Computed values

Compound & Space group & Case & Method & Remark & Result \\
\hline
wurtzite GaN & P63mc & Fe on Ga's site next to interstitial H, net spin 5 μB at charge +1 and 4 μB at charge 0, in a metastable form at charge 0 & r²SCAN & such energies were too low in their lab check & vertical photoluminescence energy for electron capture at charge +1 0.34 eV; vertical defect-to-conduction-band transition energy, initial charge 0 1.82 eV; photon energy of vertical emission on hole capture at charge 0, if radiative 0.55 eV; optical ionization energy (vertical) for hole detrapping from charge +1 2.03 eV \\
aqueous cleavage of the Si-C bond of Si(OH)2-CH2 in the ring Si(OH)2CH2(SiH2CH2) (a cluster model of SiC or SiCO) by HF2⁻ & - & with 3 extra explicit water molecules and 1 M etchant, via an associative route & ωB97M-V/SMD//B3LYP-D4 & this method missed its lab check & ΔG‡(25 °C, largest rise from reactants or any earlier minimum) 75.8 kJ mol⁻¹; log10 of the Eyring rate constant per bond (s⁻¹) at 25 °C and 1 M etchant -0.5; log_10 of the per-bond second-order Eyring rate constant (M⁻¹ s⁻¹) at 25 °C in the dilute limit -0.5 \\
InGaZnO4 (amorphous) & - & reaction Zn-O + H2 → Zn-H + H-O of one molecule with one Zn-O bond, at one 1.99 Å bond picked as typical, with the attacked Zn bonded to 4 O, and the leaving O to 3 Zn and 1 In at angles of 107°, 108° and 126° to the bond, with the molecule beside it, before it reacts & r2SCAN+rVV10 & a learned potential made the glass & Zn–O distance (attacked atom to leaving atom) 2.00 Å; internuclear distance r between the target zinc and the molecule's hydrogen atom that attacks it 2.22 Å; d(H_attacking–H_transferred) 0.75 Å; leaving O–transferred H separation 2.72 Å \\
tetragonal (P42/nmc) HfO2 with Na on 6.25% of the cation sites and compensating vacancies on 4.69% of the O sites & - & stress-free, one quasi-random Hf30Na2O61 cell & DFT-LDA & not checked against measurements; the tetragonal cell is distorted, and is tetragonal only on average & orientationally averaged ε∞ 4.96 \\
F_O in amorphous In-Ga-Zn-O (In:Ga:Zn = 2:3:1) & - & in place of an O atom that had two Ga neighbors at 1.84 and 1.87 Å and one In neighbor at 2.07 Å & HSE & a learned potential made the glass; not checked against measurements; one site in one model & Fermi level, counted upwards from the conduction band minimum, at which the ion takes two electrons and parts into a neutral O vacancy and a distant ion (charge +1) 0.12 eV \\
m-HfO2(-111) carrying 2.3 terminal OH/nm², 2.3 bridging OH/nm² and 2.3 H2O/nm² & - & reaction O-H* + SiH3(NiPr2) → O-SiH3* + HNiPr2 (first ligand exchange), periodic surface cell, 1.31 nm² & HSE06-D3(BJ)//r2SCAN+rVV10 & r2SCAN+rVV10 missed its lab check on barriers; a higher saddle may lie on the way; the by-product is still bonded; the path ends above the lowest product, and the step's own rise may be far lower & overall energy barrier including desorption (largest rise from any state to a later one) 1.05 eV \\
interstitial H near the interface of pseudomorphic In0.5Ga0.5As on InP(001) & - & 3.4 Å into the InP from interface 1, bonded to 1 P at charge +1, bonded to 1 In at charge -1, Fermi level at the VBM of In0.5Ga0.5As, against H2 molecules & r²SCAN & one site in one model; not checked against measurements & formation energy for a defect charge of 0 1.66 eV \\
aluminum antimonide & F-43m, #216 & tensile axis ∥ [110], all other σij = 0 & r²SCAN & - & true tensile stress at 15% strain 9.00 GPa; true tensile stress at 17.5% strain 9.82 GPa; true tensile stress at 20% strain 10.5 GPa; true tensile stress at 22.5% strain 10.8 GPa; true tensile stress at 25% strain 10.8 GPa; true tensile stress at 27.5% strain 10.7 GPa \\
interstitial H in non-crystalline In-Si oxide of metal ratio In:Si = 5:1 & - & - & HSE & a learned potential made the glass; not checked against measurements; the RPA puts such levels lower in energy & std. dev. among sites of the +1/-1 transition energy level (only hydride sites kept for q = -1) 0.14 eV \\
HCl* → Cl* + H* step on Si-terminated NbSi2(10-12) carrying a preadsorbed chlorine density of 9.1 per nm² & - & cell cross-section 1.53 nm^2 & RPBE//rev-vdW-DF2 & the layer has a lower arrangement that the search missed; the surface itself rearranges; counts from the reactant's rearranged layer; the search may have missed a lower arrangement of the layer; may include a further rebuilding of the surface; the clean surface was searched harder than the layer; the clean surface's value is doubtful & transition-state destabilization relative to the clean surface, both energies referenced to the gas (positive = less stable) 1.33 eV \\
formation of [Ca(C3H2O4)(OH)(H2O)5]⁻ from aqueous [Ca(C3H2O4)(H2O)7] with release of H2O and H⁺ & - & ligand, in any protonation state: malonate & ωB97M-V/SMD//B3LYP-D4 with no outer waters and a literature proton hydration energy & this method missed its lab check; the method's mean absolute error on like measurements is 4.1 log units & acid dissociation constant (pKa) at 25 °C 16.3; standard Gibbs energy of reaction (ΔrG°) at 25 °C 93.0 kJ mol⁻¹ \\
reaction HfCpN* + H* → HfN* + CpH* on Hf/N-terminated HfN(100) & - & - & RPBE//rev-vdW-DF2 & this method puts whole depositions too far uphill & reaction energy with each species adsorbed separately 1.43 eV \\